Computed values

Pd2CuNiIn4Bi2 [P3m1], 2 + 2 superlattice | HSE06 (remark: doubtful: it includes the strain energy of another functional's geometry) | heat of formation: -0.24 eV/atom
tetragonal ZrNb2Mn [No. 123] | BEEF-vdW | calculated bandgap: 0.00 eV
tetragonal PtCo4 [No. 87] | SOGGA | average DOS within approximately ±0.4 eV of the Fermi level: 1.153 states/eV per atom | spin polarization near EF: -55.49 % | largest atomic spin magnetic moment: 1.677 μ_B
hexagonal Ir2SnPb [No. 187] | PET-OMat-S (machine-learned potential) | K0: 132 GPa
monoclinic Pb3SnSe2Te2 [No. 8] | r²SCAN+rVV10 (remark: doubtful: it includes the strain energy of another functional's geometry) | heat of formation: -0.52 eV/atom
rhombohedral TaNb [No. 166] | r²SCAN | lattice constant a: 5.342 angstrom | unit-cell edge length c: 13.49 angstrom | D_calc: 12.28 g/cm3 | avg. NN distance rNN: 2.835 angstrom | average bond length from Ta to its 6 closest atoms: 3.008 angstrom
monoclinic BaSrO4 [No. 12], (1+1) SL | PBEsol (remark: doubtful: two programs disagree under PBEsol) | volume per atom: 15.0 Å³/atom
orthorhombic HfTiIr2 [No. 51], (4+4) SL | PBEsol | average DOS within approximately ±0.4 eV of the Fermi level: 0.813 states/eV per atom
orthorhombic Cu10InPb [No. 47] | r²SCAN | volume per atom: 13.4 Å³/atom
VSe2H, ultrathin sheet, bilayer, 180° twist, Se on top of H | rVV10 | electron affinity: 4.57 eV
orthorhombic TiGeO4 [No. 65], (1+1) SL | SevenNet-0 (machine-learned potential) | volume per atom: 10.3 Å³/atom
orthorhombic VCrW6 [No. 47], (1+1) SL | PBEsol+DMFT | long-time d-shell moment in the paramagnet (maximum over sites): 0.120 μ_B | largest instantaneous d-shell magnetic moment: 1.880 μ_B | quasiparticle mass renormalization: 1.088